{"compound": "F on O's site in amorphous Ga-Zn oxide (Ga:Zn = 2:1)", "system": "charge +1, as a fluoride ion, with F bonded to Ga at 1.85 Å, Zn at 2.07 Å", "method": "r2SCAN meta-GGA", "remark": "a learned potential made the glass", "wavenumber of the highest harmonic normal mode of the defect in a frozen host [cm⁻¹]": 482, "net Bader charge of that fluorine atom [e]": -0.79}
{"compound": "Cl_O defect in amorphous Ga2O3", "system": "charge -1, as a chloride ion, with two electrons trapped near it, with Cl bonded to Ga at 2.27 Å, Ga at 2.44 Å", "method": "r2SCAN meta-GGA", "remark": "a learned potential made the glass; the ion has left its site, so it's more like an interstitial near a neutral vacancy", "wavenumber of the highest harmonic normal mode of the defect in a frozen host [cm⁻¹]": 304, "net Bader charge of that chlorine atom [e]": -0.65}
{"compound": "substitutional F at the O site in a-InGaZnO with In:Ga:Zn = 3:2:1", "system": "charge -1, as a fluoride ion, with two electrons trapped near it, with F bonded to In at 2.19 Å, Ga at 2.19 Å, In at 2.26 Å", "method": "r2SCAN meta-GGA", "remark": "a learned potential made the glass; in a larger cell the conduction band may take its electrons", "wavenumber of the highest harmonic normal mode of the defect in a frozen host [cm⁻¹]": 332, "net Bader charge of that fluorine atom [e]": -0.82}
{"compound": "substitutional F at the O site in a-InGaZnO with In:Ga:Zn = 2:2:1", "system": "charge -1, as a fluoride ion, with two electrons trapped near it, with F bonded to In at 2.10 Å, In at 2.36 Å, Zn at 2.43 Å, In at 2.49 Å", "method": "r2SCAN meta-GGA", "remark": "a learned potential made the glass", "wavenumber of the highest harmonic normal mode of the defect in a frozen host [cm⁻¹]": 388, "net Bader charge of that fluorine atom [e]": -0.79}
{"compound": "substitutional N at the O site in a-InGaZnO with In:Ga:Zn = 3:1:1", "system": "charge -1, as a nitride ion, with N bonded to Zn at 1.91 Å, Zn at 1.97 Å, Zn at 2.00 Å, In at 2.06 Å", "method": "r2SCAN meta-GGA", "remark": "a learned potential made the glass; in a larger cell the conduction band may take its electrons", "wavenumber of the highest harmonic normal mode of the defect in a frozen host [cm⁻¹]": 673, "net Bader charge of that nitrogen atom [e]": -1.46}
{"compound": "Cl_i in amorphous InGaZnO4 with a low mass density of 5.24 g/cm³", "system": "charge -1, as a chloride ion, with Cl bonded to In at 2.43 Å", "method": "r2SCAN meta-GGA", "remark": "a learned potential made the glass", "wavenumber of the highest harmonic normal mode of the defect in a frozen host [cm⁻¹]": 282, "net Bader charge of that chlorine atom [e]": -0.67}
{"compound": "F interstitial in 4:1:1 (In:Ga:Zn) amorphous In-Ga-Zn oxide", "system": "charge state -1, fluoride ion, F–In bond lengths 2.09 and 2.13 Å", "method": "r2SCAN meta-GGA", "remark": "a learned potential made the glass", "wavenumber of the highest harmonic normal mode of the defect in a frozen host [cm⁻¹]": 458, "net Bader charge of that fluorine atom [e]": -0.79}
{"compound": "N_O defect in amorphous In2O3", "system": "charge -1, as a nitride ion, with N bonded to In at 2.07 Å, In at 2.13 Å, In at 2.17 Å, In at 2.27 Å", "method": "r2SCAN meta-GGA", "remark": "a learned potential made the glass", "wavenumber of the highest harmonic normal mode of the defect in a frozen host [cm⁻¹]": 621, "net Bader charge of that nitrogen atom [e]": -1.49}
{"compound": "F_O in amorphous In-Ga oxide (In:Ga = 1:2)", "system": "charge -1, as a fluoride ion, with two electrons trapped near it, with F bonded to Ga at 1.99 Å, Ga at 2.19 Å, Ga at 2.20 Å, Ga at 2.26 Å", "method": "r2SCAN meta-GGA", "remark": "a learned potential made the glass", "wavenumber of the highest harmonic normal mode of the defect in a frozen host [cm⁻¹]": 406, "net Bader charge of that fluorine atom [e]": -0.82}
{"compound": "substitutional N at the O site in a-InGaZnO with In:Ga:Zn = 1:4:1", "system": "charge -1, as a nitride ion, with N bonded to Ga at 1.79 Å, Ga at 1.81 Å, Ga at 1.91 Å", "method": "r2SCAN meta-GGA", "remark": "a learned potential made the glass", "wavenumber of the highest harmonic normal mode of the defect in a frozen host [cm⁻¹]": 865, "net Bader charge of that nitrogen atom [e]": -1.57}
{"compound": "Cl_O in amorphous Ga-Zn oxide (Ga:Zn = 1:5)", "system": "charge +1, as a chloride ion, with Cl bonded to Ga at 2.27 Å, Zn at 2.34 Å, Zn at 2.48 Å", "method": "r2SCAN meta-GGA", "remark": "a learned potential made the glass", "wavenumber of the highest harmonic normal mode of the defect in a frozen host [cm⁻¹]": 298, "net Bader charge of that chlorine atom [e]": -0.64}
{"compound": "F interstitial in 5:1:6 (In:Ga:Zn) amorphous In-Ga-Zn oxide", "system": "charge -1, as a fluoride ion, with F bonded to Ga at 2.02 Å, In at 2.32 Å, Zn at 2.46 Å", "method": "r2SCAN meta-GGA", "remark": "a learned potential made the glass", "wavenumber of the highest harmonic normal mode of the defect in a frozen host [cm⁻¹]": 305, "net Bader charge of that fluorine atom [e]": -0.81}
{"compound": "N_O in amorphous In-Zn oxide (In:Zn = 1:1)", "system": "charge -1, as a nitride ion, with N bonded to Zn at 1.88 Å, Zn at 1.99 Å, Zn at 2.01 Å, In at 2.17 Å", "method": "r2SCAN meta-GGA", "remark": "a learned potential made the glass", "wavenumber of the highest harmonic normal mode of the defect in a frozen host [cm⁻¹]": 623, "net Bader charge of that nitrogen atom [e]": -1.53}
{"compound": "F on O's site in amorphous In-Ga oxide (In:Ga = 1:1)", "system": "charge -1, as a fluoride ion, with two electrons trapped near it, with F bonded to In at 2.35 Å, In at 2.35 Å, In at 2.55 Å", "method": "r2SCAN meta-GGA", "remark": "a learned potential made the glass; in a larger cell the conduction band may take its electrons; the ion has left its site, so it's more like an interstitial near a neutral vacancy", "wavenumber of the highest harmonic normal mode of the defect in a frozen host [cm⁻¹]": 256, "net Bader charge of that fluorine atom [e]": -0.82}
{"compound": "Cl interstitial in 1:1:2 (In:Ga:Zn) amorphous In-Ga-Zn oxide", "system": "charge -1, as a chloride ion, with Cl bonded to Zn at 2.31 Å, Zn at 2.62 Å", "method": "r2SCAN meta-GGA", "remark": "a learned potential made the glass", "wavenumber of the highest harmonic normal mode of the defect in a frozen host [cm⁻¹]": 264, "net Bader charge of that chlorine atom [e]": -0.69}
{"compound": "F on O's site in amorphous In-Zn oxide (In:Zn = 2:1)", "system": "charge +1, as a fluoride ion, with F bonded to In at 2.15 Å, In at 2.18 Å, In at 2.36 Å", "method": "r2SCAN meta-GGA", "remark": "a learned potential made the glass", "wavenumber of the highest harmonic normal mode of the defect in a frozen host [cm⁻¹]": 432, "net Bader charge of that fluorine atom [e]": -0.80}
{"compound": "F on O's site in amorphous In-Ga-Zn oxide (In:Ga:Zn = 2:3:1)", "system": "charge +1, as a fluoride ion, with F bonded to Ga at 1.92 Å, In at 2.13 Å", "method": "r2SCAN meta-GGA", "remark": "a learned potential made the glass", "wavenumber of the highest harmonic normal mode of the defect in a frozen host [cm⁻¹]": 463, "net Bader charge of that fluorine atom [e]": -0.79}
{"compound": "N on O's site in amorphous In-Ga-Zn oxide (In:Ga:Zn = 2:1:2)", "system": "charge -1, as a nitride ion, with N bonded to Zn at 1.96 Å, Zn at 1.97 Å, In at 2.10 Å, In at 2.12 Å", "method": "r2SCAN meta-GGA", "remark": "a learned potential made the glass", "wavenumber of the highest harmonic normal mode of the defect in a frozen host [cm⁻¹]": 681, "net Bader charge of that nitrogen atom [e]": -1.51}
{"compound": "O interstitial in 2:1:1 (In:Ga:Zn) amorphous In-Ga-Zn oxide", "system": "charge -2, as an oxide ion, with O bonded to Zn at 1.95 Å, In at 2.05 Å, In at 2.14 Å, In at 2.47 Å", "method": "r2SCAN meta-GGA", "remark": "a learned potential made the glass", "wavenumber of the highest harmonic normal mode of the defect in a frozen host [cm⁻¹]": 609, "net Bader charge of that oxygen atom [e]": -1.27}
{"compound": "F_O in amorphous In-Zn oxide (In:Zn = 1:5)", "system": "net charge +1, threefold-coordinated fluoride, F–Zn distance 2.13 Å, F–In distances 2.36 and 2.39 Å", "method": "r2SCAN meta-GGA", "remark": "a learned potential made the glass", "wavenumber of the highest harmonic normal mode of the defect in a frozen host [cm⁻¹]": 267, "net Bader charge of that fluorine atom [e]": -0.82}
{"compound": "F_O in amorphous In-Zn oxide (In:Zn = 1:2)", "system": "net charge +1, threefold-coordinated fluoride, F–Zn distance 2.10 Å, F–In distances 2.24 and 2.41 Å", "method": "r2SCAN meta-GGA", "remark": "a learned potential made the glass", "wavenumber of the highest harmonic normal mode of the defect in a frozen host [cm⁻¹]": 352, "net Bader charge of that fluorine atom [e]": -0.81}
{"compound": "F_O in amorphous In-Ga oxide (In:Ga = 1:5)", "system": "charge +1, as a fluoride ion, with F bonded to Ga at 2.00 Å, Ga at 2.08 Å, In at 2.35 Å", "method": "r2SCAN meta-GGA", "remark": "a learned potential made the glass", "wavenumber of the highest harmonic normal mode of the defect in a frozen host [cm⁻¹]": 382, "net Bader charge of that fluorine atom [e]": -0.80}
{"compound": "Cl_O in amorphous In-Ga oxide (In:Ga = 2:1)", "system": "charge -1, as a chloride ion, with two electrons trapped near it, with Cl bonded to Ga at 2.34 Å, In at 2.54 Å, In at 2.58 Å", "method": "r2SCAN meta-GGA", "remark": "a learned potential made the glass; in a larger cell the conduction band may take its electrons", "wavenumber of the highest harmonic normal mode of the defect in a frozen host [cm⁻¹]": 282, "net Bader charge of that chlorine atom [e]": -0.64}
{"compound": "N_O in amorphous Ga-Zn oxide (Ga:Zn = 5:1)", "system": "charge -1, as a nitride ion, with N bonded to Ga at 1.85 Å, Ga at 1.87 Å, Zn at 2.02 Å, Ga at 2.15 Å", "method": "r2SCAN meta-GGA", "remark": "a learned potential made the glass", "wavenumber of the highest harmonic normal mode of the defect in a frozen host [cm⁻¹]": 724, "net Bader charge of that nitrogen atom [e]": -1.63}
{"compound": "F_i in a-In-Zn-O (In:Zn = 1:3)", "system": "charge state -1, fluoride ion, F–Zn bond lengths 2.06 and 2.10 Å", "method": "r2SCAN meta-GGA", "remark": "a learned potential made the glass", "wavenumber of the highest harmonic normal mode of the defect in a frozen host [cm⁻¹]": 295, "net Bader charge of that fluorine atom [e]": -0.81}
{"compound": "substitutional F at the O site in a-InGaZnO with In:Ga:Zn = 3:1:2", "system": "charge -1, as a fluoride ion, with two electrons trapped near it, with F bonded to Ga at 1.93 Å, In at 2.28 Å, In at 2.31 Å", "method": "r2SCAN meta-GGA", "remark": "a learned potential made the glass; in a larger cell the conduction band may take its electrons", "wavenumber of the highest harmonic normal mode of the defect in a frozen host [cm⁻¹]": 415, "net Bader charge of that fluorine atom [e]": -0.81}
{"compound": "substitutional Cl at the O site in a-InGaZnO with In:Ga:Zn = 4:2:3", "system": "charge +1, as a chloride ion, with Cl bonded to In at 2.46 Å, In at 2.74 Å", "method": "r2SCAN meta-GGA", "remark": "a learned potential made the glass", "wavenumber of the highest harmonic normal mode of the defect in a frozen host [cm⁻¹]": 268, "net Bader charge of that chlorine atom [e]": -0.66}
{"compound": "N_O in amorphous In-Ga oxide (In:Ga = 3:1)", "system": "charge -1, as a nitride ion, with N bonded to Ga at 1.86 Å, Ga at 2.01 Å, Ga at 2.06 Å, In at 2.08 Å", "method": "r2SCAN meta-GGA", "remark": "a learned potential made the glass", "wavenumber of the highest harmonic normal mode of the defect in a frozen host [cm⁻¹]": 721, "net Bader charge of that nitrogen atom [e]": -1.55}
{"compound": "substitutional N at the O site in a-InGaZnO with In:Ga:Zn = 1:2:1", "system": "charge -1, as a nitride ion, with N bonded to Ga at 1.95 Å, Zn at 1.95 Å, Zn at 1.96 Å, In at 2.06 Å", "method": "r2SCAN meta-GGA", "remark": "a learned potential made the glass", "wavenumber of the highest harmonic normal mode of the defect in a frozen host [cm⁻¹]": 684, "net Bader charge of that nitrogen atom [e]": -1.52}